ordered In0.5Ga0.5BAs2 (space group Amm2)
functional: PET-MAD-S 1.6 (machine-learned potential)
bulk modulus: 86 GPa

Ti2Pt (space group I4/mmm)
functional: HSE06
bulk modulus: 181 GPa